First-principles data

crystal  case  theory  remark  ¹¹⁵In NMR quadrupolar coupling parameter C_Q [MHz]
a-InGaZnO4 obtained at a quenching rate of 270 K ps⁻¹  In atom (bonded to 5 O; 3.78 Å from the defect) at interstitial H (charge -1; as H on metal; nearest metals In at 1.7 Å, Zn at 3.0 Å, Ga at 3.2 Å, Zn at 3.4 Å and Zn at 3.5 Å)  HSE06 on r2SCAN geometries  such values missed their lab check, which had only other elements; a learned potential made the glass; usually not the lowest form at this charge  -247